Computed values

- gas-phase abstraction step Cu(iPr-AMD) + NH2 → Cu(CH3CH(CH3)NC(CH2)NCH(CH3)CH3) + NH3, iPr-amd: N,N'-diisopropylacetamidinate: transition-state theory with Eckart tunneling on ωB97M-V//ωB97X-D3(BJ) (remark: not checked against measurements; overstated, as the saddle lies below the reactants; the pair may be trapped as a complex) log₁₀ reaction probability per collision (100 °C, high-pressure limit) -5.7, log₁₀ reaction probability per collision (200 °C, high-pressure limit) -5.7, log₁₀ reaction probability per collision (300 °C, high-pressure limit) -5.7, log₁₀ reaction probability per collision (400 °C, high-pressure limit) -5.6